DFT results

When TiZn2Ge in P4/mmm is calculated with DFT (LDA), the E_f is -0.36 eV per atom.
We ran DFT-PBEsol on Si7C in Pmm2 and found that its E_f is 0.13 eV per atom.